First-principles data

Compound; System; Method; Remark; Adsorption energy E_ads (negative = exothermic) [eV]
MoCl5/AlN(10-10), clean surface; non-dissociative adsorption, θ = 1.08 nm⁻²; ωB97M-V//r2SCAN+rVV10; "not checked against measurements; partly dissociated, with a bond stretched by over 18%; at best metastable, as a reacted form is lower in r2SCAN+rVV10"; -6.47